non-crystalline HfO₂ with 6.7 surface OH groups per square nanometer, reaction HfCl4 → HfCl3* + Cl* at a full inhibitor layer of methanesulfonic acid (bound by MeSO3H + OH* → CH3SO3* + H2O; 4.2 per nm²), less one molecule per cell,, lateral cell area: 1.19 nm²
functional: HSE06-D3(BJ)//r2SCAN+rVV10
remark: not checked against measurements; one patch of a glass that a learned potential made; the reference layer relaxed to a lower form
transition-state energy (relative to the separated reactants): -0.49 eV
activation barrier (from the adsorbed state): 0.84 eV
shift of the transition-state energy by the inhibitor (inhibited less uninhibited surface, each at its best site): 1.88 eV

gaseous NbMe, name: methylniobium
functional: ωB97X-D3(BJ)
Nb-C distance: 2.157 Å

Mo adatom (single) on Mo(110), top layer Mo_3Ge in composition
functional: r2SCAN+rVV10
remark: not checked against measurements; the added element's arrangement is assumed
hopping diffusion barrier in the easiest direction: 0.854 eV
barrier for exchange with a surface atom: 0.544 eV

gas-phase silylation reaction TaF₅ + SiH₂Cl₂ → Ta(SiHCl₂)F₄ + HF
functional: CCSD(T)//ωB97X-D3(BJ)
remark: not checked against measurements; the saddle lies below the separated products; its basis overbinds saddles with such heavy atoms, so the barrier is probably too low
activation enthalpy at 298 K (from separated reactants, singlet path): 177.7 kJ/mol

dipolar dissociation (DD) channel e⁻ + BCl₂(AsH₃) → Cl⁻ + [BCl(AsH₃)]⁺ + e⁻ (gas phase)
functional: PBE0-D3(BJ)//ωB97X-D3(BJ)
remark: not checked against measurements
thermochemical threshold energy at 0 K: 7.70 eV

boron at the coincidence-lattice interface of iridium (111) with the tantalum-terminated (0001) face of WC-type TaN, area per solute 1.02 nm², supercell with 16:13 surface cells, rotation angle 13.9°, in-plane strains in TaN of 2.7% and 2.7%
functional: DFT (PBEsol)
remark: not checked against measurements; an idealized interface, with no sites tried inside the TaN
segregation energy from an interstitial site in bulk Ir (negative if bound) (most stable site): -1.04 eV

aqueous-phase scission of the zirconium–oxygen bond in Zr(OH)₂F-OZr(OH)₃ (a molecular model for ZrO₂) by HF, 3 further explicit waters, etchant at 1 mol/L, a second alternative to the lowest path found, a path on which the metal first binds the new group
functional: ωB97M-V/C-PCM//B3LYP-D4
remark: this method missed its lab check; the metal has fewer neighbors than in many solids, so may react far more easily than its film; the metal may hold too few waters; ωB97M-V's barriers on metals are below measured ones; forms with a further bridge, which can be much lower, were left out
Gibbs energy barrier at 25 °C (largest rise from the reactants or any minimum reached first): 60.3 kJ/mol

dissociation of adsorbed CH₃N(CH₃)CHO into adsorbed CH₃N(CH)CH₃ and O on Cu(111)
functional: optB88-vdW//rev-vdW-DF2
remark: not checked against measurements
reaction energy (each species adsorbed separately): 1.39 eV

CoSi₂ [Fm-3m], freestanding (100) thin film (t = 0.71 nm), 5 atomic layers thick, Si-terminated top and bottom, top side covered with 7.1 ordered O adatoms per nm², current in the [011] direction at 300 K
functional: PBEsol on rescaled r2SCAN geometries
remark: not checked against measurements
ballistic conductance per width (Fermi level shifted by -0.2 eV): 6.22 G₀/nm
ballistic conductance per width (Fermi level shifted by -0.1 eV): 6.53 G₀/nm
ballistic conductance per width (Fermi level shifted by +0.1 eV): 5.69 G₀/nm
ballistic conductance per width (Fermi level shifted by +0.2 eV): 5.95 G₀/nm

amorphous gallium-zinc oxide (1:1 Ga:Zn), O atom (bonded to 1 Ga and 2 Zn; 2.53 Å from the defect) at interstitial H (charge -1; as H on metal; nearest metals Ga at 1.6 Å, Zn at 2.4 Å, Ga at 3.0 Å, Ga at 3.2 Å and Zn at 3.3 Å)
functional: DFT (r2SCAN)
remark: not checked against measurements; a learned potential made the glass; usually not the lowest form at this charge; without the cell's charged background, about 0.2 eV higher per unit of positive charge; with the core hole its sign may differ
initial-state O 1s binding-energy shift (relative to its element's mean in the defect-free film): -0.83 eV
initial-state O 1s binding-energy shift (relative to the same atom without the defect): -0.11 eV

threefold-coordinated Si with two C and one N neighbours and an unpaired dangling bond, near the nitrided SiO₂/4H-SiC(11-20) interface, 0.6 Å into the 4H-SiC from interface 2, total charge 0, reaction: Si-H → H in one of that atom's back bonds
functional: DFT (r2SCAN)
remark: one path at one site in one model; only H's modes are counted; the same calculation in HSE06 missed its lab check
zero-point correction to the forward barrier (with hydrogen): -0.063 eV
zero-point correction to the forward barrier (with deuterium): -0.044 eV
zero-point correction to the reverse barrier (with hydrogen): -0.086 eV
zero-point correction to the reverse barrier (with deuterium): -0.061 eV
zero-point correction to the reaction energy (with hydrogen): 0.023 eV
zero-point correction to the reaction energy (with deuterium): 0.016 eV

amorphous indium gallium zinc oxide (In:Ga:Zn = 2:1:2 in atomic ratio) with interstitial oxygen, at a site where it rests at charge 0 as a peroxide ion, with O bonded to Ga at 1.93 Å, In at 2.32 Å, In at 2.50 Å, and O bonded to Ga at 1.99 Å, Zn at 2.05 Å, Fermi level at the conduction band minimum, against ½O2
functional: DFT (r2SCAN)
remark: a learned potential made the glass; not checked against measurements, and a related check on crystals missed; one site in one model
formation energy (charge 0): 0.80 eV

gas-phase dissociation Al(OiPr)3⁻ → Al(OiPr)2 + OiPr⁻
functional: ωB97M-V//ωB97X-D3(BJ)
remark: not checked against measurements
dissociation energy at 0 K: 3.39 eV

La₅Ru₃Al₂ [I2₁3], r2SCAN-relaxed structure
functional: r2SCAN with spin–orbit coupling + Boltzmann transport with a constant mean free path
remark: the same calculation in r2SCAN missed its lab check
ordinary weak-field Hall coefficient at 295 K (negative if electron-like): 1.36 ×10⁻¹⁰ m³/C

ZnInGaO₄ [R3m], gallium monovacancy (V_Ga), ordered host, defect in charge state -3
functional: DFT (r2SCAN)
remark: a lower structure may have been missed; this charge state may not be the stable one
distance from the vacant site to O (the nearest O): 2.06 Å
distance from the vacant site to O (the 2nd to 4th nearest O): 2.09 Å
distance from the vacant site to O (the 5th nearest O): 2.72 Å

oxygen transfer to the surface (MoO₂Cl₂* → MoOCl₂* + O*) on tetragonal MoSi₂(112) with Si termination and an initial O adatom density of 12.1 nm⁻², simulation cell of 1.24 nm² in the surface plane
functional: rev-vdW-DF2
remark: this method puts whole depositions too far uphill; the surface itself rearranges; an adsorbed state may be short-lived; it may split as it lands; the layer rearranges into a higher form than its reference, and a lower one may exist; the layer has a lower arrangement that the search missed; may include a further rebuilding of the surface
reaction energy (each species adsorbed separately): 1.00 eV

conversion of [ReO₃F(H₂O)₂] to [ReO₃F(OH)]⁻ in water by H⁺ dissociation coupled with H₂O elimination
functional: PBE0-D3(BJ)/SMD//B3LYP-D4 with 12 explicit outer waters
remark: the same calculation in ωB97M-V/SMD missed its lab check; the method's mean absolute error on like measurements is 2.2 log units
pKa at 25 °C: 3.4

layered hexagonal (held flat) AlN with O on 6.25% of the anion sites and compensating vacancies on 2.08% of the cation sites, stress-free, Al47N45O3 cell
functional: DFT (LDA)
remark: not checked against measurements
lattice constant a: 3.276 Å
lattice constant c: 4.090 Å

gas-phase ion-pair formation e⁻ + Ti(vinyl)(OMe)3 → Ti(vinyl)(OMe)2⁺ (rearranged) + OCH3⁻ + e⁻
functional: ωB97M-V//ωB97X-D3(BJ)
remark: not checked against measurements
thermochemical threshold energy at 0 K: 9.10 eV

gas-phase dissociative ionization e⁻ + Cu(vtms) → Cu + SiMe3(vinyl)⁺ + 2 e⁻, vtms: vinyltrimethylsilane
functional: r2SCAN-D4//ωB97X-D3(BJ)
remark: not checked against measurements
thermochemical threshold energy at 0 K: 9.47 eV

pristine Ru(0001), reaction Ru(EtCp)2 → C14H17Ru* + H* (by C-H scission; Ru(EtCp)2 = bis(ethylcyclopentadienyl)ruthenium) at a full inhibitor layer of benzaldehyde (bound by benzaldehyde → C7H5O* + ½ H2; 2.5 per nm²), less one molecule per cell,, lateral cell area: 1.57 nm²
functional: rev-vdW-DF2//r2SCAN+rVV10
remark: not checked against measurements
transition-state energy (relative to the separated reactants): -0.24 eV
activation barrier (from the adsorbed state): 0.80 eV
shift of the transition-state energy by the inhibitor (inhibited less uninhibited surface, each at its best site): 1.59 eV
reaction energy (from the separated reactants to the adsorbed products): -0.77 eV

a-In–Ga–Zn–O with cation ratio In:Ga:Zn = 1:2:1, In atom (with a share of the trapped electrons; neighbours O at 2.09, 2.12 and 2.21 Å; nearest metal Ga at 2.56 Å; 6.19 Å from the defect) at interstitial H (charge -1; as a hydroxyl; nearest metals Zn at 2.3 Å, Ga at 2.4 Å, Zn at 2.9 Å, In at 2.9 Å and Ga at 3.0 Å)
functional: HSE06 ΔSCF on r2SCAN geometries
remark: not checked against measurements; a learned potential made the glass; metals trap two of the electrons, and in HSE06 such forms are almost never as stable as charge +1; includes a lasting rearrangement of the glass; without the cell's charged background, about 0.2 eV higher per unit of positive charge
core-level In 3d binding-energy shift (relative to its element's mean in the defect-free film): -0.14 eV

isolated Fe⁰–In⁰ atom pair, lowest-lying state found, unrestricted orbitals
functional: scalar-relativistic r2SCAN
remark: spin-contaminated, so the true ground state's may differ
net number of unpaired spins (0.45 Å apart): 1
net number of unpaired spins (0.9 Å apart): 1
net number of unpaired spins (1.2 Å apart): 1
net number of unpaired spins (1.3 Å apart): 1
net number of unpaired spins (1.4 Å apart): 1
net number of unpaired spins (1.5 Å apart): 3

amorphous indium-gallium oxide (1:1 In:Ga), O atom (neighbours Ga at 1.83 Å (which has 4 O), In at 2.11 Å (6 O), In at 2.12 Å (5 O); 2.74 Å from the defect) at an O vacancy holding one H (charge +1; as H on metal; the missing O was bonded to 2 In and 1 Ga; nearest metals Ga at 1.7 Å, In at 2.1 Å, In at 2.8 Å, Ga at 3.1 Å and Ga at 3.2 Å)
functional: DFT (r2SCAN)
remark: such values missed their lab check; a learned potential made the glass; the sign means little, as η is near 1
quadrupole coupling C_Q of ¹⁷O: -5.14 MHz
field-gradient asymmetry η: 0.93